DFT results

Within HSE06, Ca2ZnMoO6 in #146 is found to have a theoretical minimum direct energy gap of 3.89 eV and a theoretical electronic band gap Eg with SOC included of 3.87 eV.